Compound  Symmetry  Functional  ΔHf [eV atom⁻¹]
Al2 Pt1 Ti1  P4/mmm  DFT (PBEsol)  -0.7